Calculated properties

Within PET-MAD, on structures that it relaxed and DFT didn't, the Co3WN4 (210) surface [Pmn21] (remark: on (210), N next to Co, H to N) is found to have a barrier to splitting adsorbed NH3 by a learned potential, which relaxed the structures of 1.05 eV, a transition-state energy for splitting NH3 by a learned potential, which relaxed the structures of -0.21 eV and an energy of NH3's fragments side by side by a learned potential, which relaxed the structures of -0.54 eV.
Within PET-MAD, on structures that it relaxed and DFT didn't, a (10-10) slab of ScS (scandium monosulphide) [P63/mmc] (remark: on (10−10), nearest to Sc) is found to have a barrier to splitting adsorbed NH3 by a learned potential, which relaxed the structures of 0.91 eV and a transition-state energy for splitting NH3 by a learned potential, which relaxed the structures of -0.34 eV.